crystal	case	method	remark	activation barrier (from the adsorbed state) [eV]	transition-state energy (relative to the separated reactants) [eV]	reverse barrier (from the adsorbed products) [eV]
hydroxylated α-cristobalite SiO2(101) with 4.9 single silanols per nm²	reaction O-Ga(NMe2)2* + H → O-Ga(NMe2)(NMeCH2)* + H2 (hydrogen abstraction by a radical; following O-H* + Ga(NMe2)3 → O-Ga(NMe2)2* + HNMe2; the grafted Ga is bonded to one O and one OH of the surface), surface supercell of 1.63 nm²	HSE06-D3(BJ)//r2SCAN+rVV10	not checked against measurements	0.05	0.10	0.56